{"compound": "monoclinic HfO2", "space_group": "P21/c", "system": "interstitial O, net spin 0 μB at charge +2 and 1 μB at charge +1", "method": "DFT (r2SCAN)", "remark": "one charge would lose its carrier to a band; such values missed their lab check", "ħΩ (charge +2, +2/+1 configuration coordinate) [meV]": 38, "lattice relaxation energy in charge state +1, starting from the relaxed structure of charge state +2 [eV]": 3.36, "Huang–Rhys factor for lattice relaxation after the charge-state change +2 → +1, evaluated in charge state +1": 120, "ħΩ (charge +1, +2/+1 configuration coordinate) [meV]": 27, "emission linewidth at 0 K for electron capture by the +2 charge state [eV]": 0.84}